{"compound": "AuPb2PdY4", "space_group": "P-1", "system": "2/2 superlattice", "method": "r²SCAN", "average nearest-neighbor distance around Au (CN = 9) [angstrom]": 3.128}